Computed values

With r2SCAN+rVV10 with HSE06 band edges, we obtain for cubic GaN(110)/TeO2(101) a valence band offset of GaN with respect to TeO2 of 0.99 eV and a conduction band offset of GaN with respect to TeO2 of -0.13 eV.